| Crystal | Space group | Functional | Result |
|---|---|---|---|
| LiMnPt2 | P4/mmm | r2SCAN meta-GGA | net spin moment 0.0 μB per atom |
| MgAl$_{3}$SbO$_{8}$ | R$\bar{3}$m | r2SCAN meta-GGA | ΔE$_{f}$ -2.6 eV/atom |
| Ti7Ge | C2/m | r2SCAN meta-GGA | V/N 17 Å³/atom |
| CaTiRhAgBi$_{3}$ | Pmm2 | r2SCAN meta-GGA | largest atom-resolved magnetic moment 0.58 Bohr magnetons; magnetisation μ$_{0M}$ 0.00 T; magnitude of the spin polarisation of the Fermi-level density of states 0.00 %; energy of the lowest non-ferromagnetic order relative to the ferromagnetic state -15 meV per magnetic atom |